Simulation summary

According to rVV10, WTe3Se8 [R-3m, rhombohedral] (remark: doubtful: the cell and its end members may not have kept one structure) has an energy of mixing from TeSe2 and WSe2 in the R-3m structure of 34.42 meV/atom.